HSE06+D3(BJ) gives a neutral O vacancy (next to 3 Sc and 1 Zn) in ScZnAlO4 (R3m) (under -3% of biaxial strain in the (0001) plane (on the ordered crystal's own axes), 28-atom cell) a calculated largest Eg near the Fermi energy of 3.236 eV and a calculated gap between the highest occupied and lowest unoccupied levels of 3.236 eV.